Simulation summary

PBE run on As₃Mo₄P₂W [No. 8], (010) in-plane biaxial strain of -2% finished: mean density of states in a window of roughly ±0.2 eV centred on E_F = 0.455 states/eV per atom, elastic strain energy = 15.90 meV per atom, mean biaxial stress (tension positive) = -7.986 GPa